Formula; Theory; Remark; Result; experimental value
LaSn3 (100)/Y2MoO6 (100) interface; r2SCAN+rVV10 with HSE06 band edges; this method failed a lab check: a barrier's change between two metals on one substrate; "electron barrier 0.35 eV; hole barrier 2.98 eV"; -
GaSe (0001) [P63/mmc] with a WS2 (0001) overlayer; r2SCAN+rVV10 with HSE06 band edges; -; "valence offset (film less substrate) -0.12 eV; conduction offset (film less substrate) -0.41 eV"; -
P6/mmm LaGa2(10-11) on I-42d MgSiAs2(100); r2SCAN+rVV10 with HSE06 band edges; this method failed a lab check: a barrier's change between two metals on one substrate; "electron barrier 0.86 eV; hole barrier 0.89 eV"; -
Al2O3 with a crystalline HfWC2 metal gate, with 4.5 interfacial O atoms per nm²; DFT-r2SCAN; "a learned potential made the glass; this method failed its lab check"; effective work function 3.963 eV; -
Pt2B (0001)/NiO (100); r2SCAN+rVV10; this method failed a lab check: work of separation; work of separation 1.70 J/m²; -
interface of Cd0.25Mg0.75S0.875Se0.125 with Ge (substrate: Ge(110)); HSE06 + SOC; -; "hole barrier from the first layer into the second -2.562 eV; calculated first layer's gap 3.524 eV; calculated second layer's gap 0.716 eV"; -
Fe3Al (110)/LiC (101); r2SCAN+rVV10; this method failed a lab check: work of separation; work of separation 1.28 J/m²; -
Im-3m Fe(110) on F-43m LiZnN(110); r2SCAN+rVV10; this method failed a lab check: work of separation; work of separation 2.38 J/m²; -
HgF2 (110)/monoclinic Al2O3 (100); r2SCAN+rVV10; -; "work of separation 1.09 J/m²; shortest distance across 1.83 Å; interface dipole -0.57 eV"; -
PtSn/CdSe (000-1) metal-semiconductor junction; DFT-r2SCAN; -; interface energy 0.53 J/m²; -
SrMg2As2 (0001) with a ZnGeP2 (110) overlayer; r2SCAN+rVV10 with HSE06 band edges; -; "valence offset (film less substrate) -0.12 eV; conduction offset (film less substrate) -0.12 eV"; -
monolayer MoSi2N4 stacked on monolayer ZrSeS; r2SCAN+rVV10; -; "binding energy 16.65 meV/Å²; spacing 3.282 Å; interface dipole -0.104 eV"; -
ZnAl2S4 (110) with a SrCN2 (01-12) overlayer; r2SCAN+rVV10 with HSE06 band edges; -; "valence offset (film less substrate) 0.93 eV; conduction offset (film less substrate) 1.93 eV"; -
BaWO4 (001) with a FeS2 (100) overlayer; r2SCAN+rVV10 with HSE06 band edges; -; "valence offset (film less substrate) 2.62 eV; conduction offset (film less substrate) -1.35 eV"; -
rhombohedral LaAlO3 (01-12)/Ta (100); r2SCAN+rVV10; "an idealized interface; this method failed its lab check"; "inverse interface capacitance with relaxed ions 0.9 m²/F; added equivalent oxide thickness with relaxed ions 0.3 Å"; -
Cu (110)/GaSb (110) interface; r2SCAN+rVV10 with HSE06 band edges; this method failed a lab check: a barrier's change between two metals on one substrate; "electron barrier 0.37 eV; hole barrier 0.24 eV"; Cu on GaSb: Schottky barrier for electrons = 0.47 eV (300 K, n-type, highest reported value)